bare (001) surface of monoclinic HfO2, etch step *HfCl + HCl(g) → *HfCl-Cl + H (on 1 O) (HCl splitting its H-Cl bond; once the site has reacted with 1 HCl), in-plane supercell area: 1.06 nm2; r2SCAN+rVV10 (remark: not checked against measurements; the surface is metastable, as it has a lower form); activation barrier (from the adsorbed state) 0.05 eV; transition-state energy (relative to the separated reactants) -0.25 eV; reverse barrier 0.87 eV; overall barrier (largest rise from any state to a later one) 0.05 eV
strained Si0.75Ge0.25(001)-(2×1):H, lattice-matched in plane to Si (−1.0%), with the reaction site excluded from the H coverage, reaction Ge2H6(g) → GeH3* + GeH3* (dissociative adsorption) at the two atoms of one dimer (bare Ge and bare Ge), 2.36 nm² simulation cell; rev-vdW-DF2//r2SCAN+rVV10 (remark: r2SCAN+rVV10 missed its lab check on barriers; one random arrangement of the alloy); activation barrier (from the adsorbed state) 0.89 eV; transition-state energy (relative to the separated reactants) 0.40 eV; overall barrier (largest rise from any state to a later one) 0.89 eV